Computed values

Compound & Space group & Theory & Result \\
\hline
Zr6C5 & C2/m & r2SCAN meta-GGA & plasma frequency 3.45 eV; v$_{F}$,rms 5.24 ×10⁵ m/s; figure of merit ρ$_{0λ}$ 22.4 ×10⁻¹⁶ Ω m²; minimum plasma frequency 2.92 eV; largest intraband plasma frequency 3.88 eV; ρλ product along the best axis 17.9 ×10⁻¹⁶ Ω m² \\
ScTiCoRu & P4mm & r2SCAN meta-GGA & plasma frequency 3.39 eV; v$_{F}$,rms 4.68 ×10⁵ m/s; figure of merit ρ$_{0λ}$ 21.5 ×10⁻¹⁶ Ω m²; minimum plasma frequency 2.99 eV; largest intraband plasma frequency 3.57 eV; ρλ product along the best axis 18.4 ×10⁻¹⁶ Ω m² \\
LaAg$_{5}$Al$_{2}$ & Immm & r2SCAN meta-GGA & plasma frequency 5.01 eV; v$_{F}$,rms 6.78 ×10⁵ m/s; figure of merit ρ$_{0λ}$ 14.0 ×10⁻¹⁶ Ω m²; minimum plasma frequency 4.48 eV; largest intraband plasma frequency 5.76 eV; ρλ product along the best axis 10.8 ×10⁻¹⁶ Ω m² \\
uranium nitride & R-3m & r2SCAN meta-GGA & plasma frequency 3.57 eV; v$_{F}$,rms 3.49 ×10⁵ m/s; figure of merit ρ$_{0λ}$ 14.1 ×10⁻¹⁶ Ω m²; minimum plasma frequency 3.16 eV; largest intraband plasma frequency 4.26 eV; ρλ product along the best axis 11.0 ×10⁻¹⁶ Ω m² \\
Ag$_{9}$ZnGa$_{2}$ & P4/mmm & r2SCAN meta-GGA & plasma frequency 7.35 eV; v$_{F}$,rms 10.9 ×10⁵ m/s; figure of merit ρ$_{0λ}$ 10.4 ×10⁻¹⁶ Ω m²; minimum plasma frequency 6.93 eV; largest intraband plasma frequency 7.55 eV; ρλ product along the best axis 9.84 ×10⁻¹⁶ Ω m² \\
NbMo$_{4}$ & C2/m & r2SCAN meta-GGA & plasma frequency 7.67 eV; v$_{F}$,rms 8.58 ×10⁵ m/s; figure of merit ρ$_{0λ}$ 7.56 ×10⁻¹⁶ Ω m²; minimum plasma frequency 7.55 eV; largest intraband plasma frequency 7.81 eV; ρλ product along the best axis 7.08 ×10⁻¹⁶ Ω m² \\
W$_{2}$AlB$_{2}$ & P4/mbm & r2SCAN meta-GGA & plasma frequency 4.59 eV; v$_{F}$,rms 4.95 ×10⁵ m/s; figure of merit ρ$_{0λ}$ 13.0 ×10⁻¹⁶ Ω m²; minimum plasma frequency 3.78 eV; largest intraband plasma frequency 5.89 eV; ρλ product along the best axis 8.38 ×10⁻¹⁶ Ω m² \\
Ca$_{2}$Ni$_{4}$AlGe$_{3}$ & P-4m2 & r2SCAN meta-GGA & plasma frequency 4.59 eV; v$_{F}$,rms 4.72 ×10⁵ m/s; figure of merit ρ$_{0λ}$ 11.3 ×10⁻¹⁶ Ω m²; minimum plasma frequency 3.70 eV; largest intraband plasma frequency 4.98 eV; ρλ product along the best axis 9.29 ×10⁻¹⁶ Ω m² \\
Mn$_{2}$Co$_{3}$Zn$_{3}$ & Pmmm & r2SCAN meta-GGA & plasma frequency 4.80 eV; v$_{F}$,rms 6.21 ×10⁵ m/s; figure of merit ρ$_{0λ}$ 15.4 ×10⁻¹⁶ Ω m²; minimum plasma frequency 4.31 eV; largest intraband plasma frequency 5.55 eV; ρλ product along the best axis 11.6 ×10⁻¹⁶ Ω m² \\
Ca3Zn9In2 & Immm & r2SCAN meta-GGA & plasma frequency 4.91 eV; v$_{F}$,rms 7.06 ×10⁵ m/s; figure of merit ρ$_{0λ}$ 15.2 ×10⁻¹⁶ Ω m²; minimum plasma frequency 4.43 eV; largest intraband plasma frequency 5.57 eV; ρλ product along the best axis 12.3 ×10⁻¹⁶ Ω m² \\
Au$_{2}$AgIn & Fm-3m & r2SCAN meta-GGA & plasma frequency 8.47 eV; v$_{F}$,rms 13.9 ×10⁵ m/s; figure of merit ρ$_{0λ}$ 9.55 ×10⁻¹⁶ Ω m² \\
In2GaTe4 & I-42m & r2SCAN+rVV10 & plasma frequency 3.02 eV; v$_{F}$,rms 6.07 ×10⁵ m/s; figure of merit ρ$_{0λ}$ 35.1 ×10⁻¹⁶ Ω m²; minimum plasma frequency 1.89 eV; largest intraband plasma frequency 3.45 eV; ρλ product along the best axis 28.4 ×10⁻¹⁶ Ω m² \\